Fe4NiSb4 [I4/m], double counting: fixed, kelvin: 600 | r2SCAN+DMFT at 600 K with a fixed double counting | magnetic ions' share of the states at the poorer edge of the gap by DMFT, taken as 0 if there is no gap or a wide band sets it 0.00 %
LiV6O7 [R-3], double counting: following, kelvin: 600 | r2SCAN+DMFT at 600 K | magnetic ions' share of the states at the poorer edge of the gap by DMFT, taken as 0 if there is no gap or a wide band sets it 0.00 %
Fe5GaNi6 [P-3m1, #164], double counting: fixed, kelvin: 600 | r2SCAN+DMFT at 600 K with a fixed double counting | magnetic ions' share of the states at the poorer edge of the gap by DMFT, taken as 0 if there is no gap or a wide band sets it 0.00 %
BCa2Ni9 [P6/mmm, #191], double counting: fixed, kelvin: 600 | PBEsol+DMFT at 600 K with a fixed double counting | magnetic ions' share of the states at the poorer edge of the gap by DMFT, taken as 0 if there is no gap or a wide band sets it 0.00 %
L21 AlCo2Nb, double counting: fixed, kelvin: 600 | r2SCAN+DMFT at 600 K with a fixed double counting | magnetic ions' share of the states at the poorer edge of the gap by DMFT, taken as 0 if there is no gap or a wide band sets it 0.00 %
CuLaO3 [Pm-3m, #221], double counting: following, kelvin: 600 | r2SCAN+DMFT at 600 K | magnetic ions' share of the states at the poorer edge of the gap by DMFT, taken as 0 if there is no gap or a wide band sets it 0.00 %
La2O6TiV [P2_1/c, #14], double counting: fixed, kelvin: 600 | r2SCAN+DMFT at 600 K with a fixed double counting | magnetic ions' share of the states at the poorer edge of the gap by DMFT, taken as 0 if there is no gap or a wide band sets it 0.00 %
CoNi2H [P-3m1], double counting: fixed, kelvin: 600 | r2SCAN+DMFT at 600 K with a fixed double counting | magnetic ions' share of the states at the poorer edge of the gap by DMFT, taken as 0 if there is no gap or a wide band sets it 0.00 %
alpha-iron orthosilicate, double counting: following, kelvin: 600 | PBEsol+DMFT at 600 K | magnetic ions' share of the states at the poorer edge of the gap by DMFT, taken as 0 if there is no gap or a wide band sets it 0.00 %
Nb3O6Sr [P6_322, #182], double counting: following, kelvin: 600 | r2SCAN+DMFT at 600 K | magnetic ions' share of the states at the poorer edge of the gap by DMFT, taken as 0 if there is no gap or a wide band sets it 0.00 %
Co5Si [P4/mmm, #123], double counting: fixed, kelvin: 600 | r2SCAN+DMFT at 600 K with a fixed double counting | magnetic ions' share of the states at the poorer edge of the gap by DMFT, taken as 0 if there is no gap or a wide band sets it 0.00 %
Mn5GeB2 [I4/mcm], double counting: fixed, kelvin: 600 | r2SCAN+DMFT at 600 K with a fixed double counting | magnetic ions' share of the states at the poorer edge of the gap by DMFT, taken as 0 if there is no gap or a wide band sets it 0.00 %